First-principles data

Compound & Space group & System & Functional & Remark & Mean atomic volume [A^3/atom] \\
\hline
Ti$_2$CSb & P6$_3$/mmc & - & HSE06 & - & 14.6 \\
Sr3AsClBr2 & P4/mmm & - & PET-MAD-S 1.6 (machine-learned potential) & - & 34.0 \\
Y$_2$NiCu & Amm2 & - & SCAN+rVV10 & - & 20.4 \\
AuAsO$_4$ & C2/c & - & rVV10 & doubtful: it relaxed to a cell whose proportions differ from the given one's by over 8% & 15.3 \\
CoPtSi2 & Pmn21 & - & GGA-PBEsol & - & 13.2 \\
Li$_2$SnI$_4$ & C2/m & - & SCAN & - & 37.0 \\
V$_2$SnPtS$_8$ & P3m1 & - & r2SCAN+rVV10 & - & 19.5 \\
Al$_2$PBi & I$\bar{4}$2d & +1.5% strain applied along the [001] axis & r²SCAN & - & 25.6 \\